Simulation summary

NbZn₂Zr₃ (space group P4/mmm, #123) | GGA-PBEsol | formation energy: -0.18 eV per atom
A15 PdTi₃ | N12 | formation energy: -0.30 eV per atom
Cd₃HgSSe₃ (space group Pm, #6) | r2SCAN-L | formation energy: -0.58 eV per atom
Al₂C₂Ti₃V (space group P3m1, #156) | GGA-PBEsol | formation energy: -0.72 eV per atom
Ta4GeP3 (space group C2) | r2SCAN meta-GGA | formation energy: -0.76 eV per atom
ZrNi2 (space group Fd-3m) | vdW-DF-cx | formation energy: -0.43 eV per atom
Mg3Sr3As4P2 (space group P-62m) | DFT-LDA (remark: doubtful: it includes the strain energy of another functional's geometry) | formation energy: -0.80 eV per atom
AsMg₂Ni₃ (space group R3̄m, #166) | mBEEF (remark: doubtful: it includes the strain energy of another functional's geometry) | formation energy: -0.46 eV per atom
CuSe₃SrY (space group Cmcm, #63) | GGA-PBEsol | formation energy: -1.58 eV per atom
Hf₂SnTa (space group Cmcm, #63) | r2SCAN meta-GGA | formation energy: -0.22 eV per atom
Cu₃Ge (space group P6₃/mmc, #194) | HSE06 hybrid DFT (remark: doubtful: it includes the strain energy of another functional's geometry) | formation energy: -0.02 eV per atom
GaIrZn (space group P6̄2m, #189) | r2SCAN meta-GGA | formation energy: -0.33 eV per atom